First-principles data

Calculations on the initial uptake of tetrakis(dimethylamido)hafnium after the inhibitor bis(dimethylamino)dimethylsilane (100 Pa; a full layer wherever it stays) on bare W(110) vs. β-Si3N4(0001) (6.0 nm⁻² OH, 6.0 nm⁻² NH) (p_precursor = 10 Pa) with transition-state theory on optB88-vdW//r²SCAN+rVV10 (no better than guessing on published processes) (remark: r2SCAN+rVV10 missed its lab check on sticking probabilities; first steps on ideal surfaces, not a film's selectivity; the slab has a lower form; this approach missed its lab check on selectivity; uptake on W(110) may be too high; uptake on hydroxylated Si3N4 is rough) yield a log10(rate on W(110) / rate on hydroxylated Si3N4) at 150 °C of 6.5, a log10(rate on W(110) / rate on hydroxylated Si3N4) at 250 °C of 4.5 and a log10(rate on W(110) / rate on hydroxylated Si3N4) at 350 °C of 3.2.